{"formula": "an O vacancy near the interface of amorphous Al2O3 on ZnO(11-20)", "case": "0.5 Å into the ZnO from interface 1, at a site bonded to 1 Al + 3 Zn", "xc": "TASK", "remark": "one site in one model; shallow levels aren't counted", "charge state with minimum formation energy at the ZnO VBM [e]": 2, "stable charge state for the Fermi level at the ZnO conduction band minimum [e]": 0.00}